Calculated properties

With LAK on r²SCAN geometries, we obtain for an In atom (bonded to 6 O at 2.07 to 2.51 Å) in amorphous InGaZnO4 quenched at 3 K/ps (quenched sample no. 2, free of defects) (remark: such values missed their lab check, which had only other elements; a learned potential made the glass) a quadrupole coupling C_Q of ¹¹⁵In of -273 MHz.